According to DFT-PBEsol, the (110) facet of monoclinic SrCoTeO5 [C2/c] (10.4 Å slab) has a WF of 3.91 eV.
According to DFT-PBEsol, the (110) facet of monoclinic PtAgO2 [C2/m] (8.8 Å slab) has a WF of 5.61 eV.